Formula & Symmetry & System & Theory & Remark & Result \\
\hline
trigonal C1 Ge2 Si4 Sn1 & P3m1 & - & PET-MAD-S 1.6 (machine-learned potential) & - & C44 43.55 GPa; maximum zone-centre vibrational frequency of the computational cell 618.8 1/cm; E$_{mix}$ (ref. Si$_4$Ge$_3$Sn and Si$_4$C$_3$Sn, both P3m1) 255.0 meV per atom \\
rhombohedral Cd2 Cl1 I3 & R$\bar{3}$m & 2D sheet, layer number N = 1 & MS2 & - & CBM effective mass 0.47 m_0 \\
SnPtSe4 & C2/m & sheet, 2 layers & vdW-DF & - & computed band-gap energy 0.66 eV \\
YScInN3 & - & (010) film, about 7 Å thick (on the ordered crystal's own axes), with Al for the outermost Y & rev-vdW-DF2 & - & IP 4.90 eV \\
orthorhombic magnesium zinc fluoride MgZnF$_4$ & Cmmm & (100) surface plane, 13.4 Å thick layer & LDA+U & doubtful: it includes the strain energy of another functional's geometry & surface energy 0.76 J/m^2 \\
rhombohedral Pd-Au compound PdAu & R$\bar{3}$m & nickel on the palladium site, +1% biaxial strain in the (0001) plane (cubic {111}), 1 in 16 substituted & PET-OMat-S (machine-learned potential) & - & substitution energy E$_{sub}$ 0.47 eV \\
monoclinic S1 Se3 Sn2 & Pm & 2D sheet, layer number N = 1 & r2SCAN+rVV10 & doubtful & CBM effective mass 0.33 m_0 \\
MgZnSe2 & R3m & - & PET-OMAD-S (machine-learned potential) & - & cell volume per atom 24.2 Å^3/atom \\
hexagonal lanthanum oxide La$_2$O$_3$ & P6/mmm & neutral lanthanum-site vacancy, biaxial ε$_∥$ = +2% on (0001), 30 atoms/cell & PBEsol & doubtful: the moment doesn't fit the electron count, so bands are partly filled on this k-mesh & total spin magnetic moment of the cell 1.8 μ_B; max. atomic spin moment m$_s$ 0.103 μ_B \\
perovskite YTiO$_3$ & - & (100) surface plane, 5.7 Å thick layer & PBE & - & magnetic moment per atom 0.20 μB/atom \\
Hf1 Pt1 Se2 Te2 & - & neutral platinum-site vacancy in a sheet, 36 atoms/cell & PBE & doubtful & density of states within about 0.4 eV of the Fermi energy 0.265 states/eV per atom \\
orthorhombic Al2 As2 B1 In1 Sb2 & Amm2 & - & PET-OMAD-S (machine-learned potential) & - & aggregate compressional wave velocity V$_P$ 4.515 km/s; aggregate shear-wave velocity V$_S$ 2.492 km/s; Debye temperature (elastic) 285.8 K \\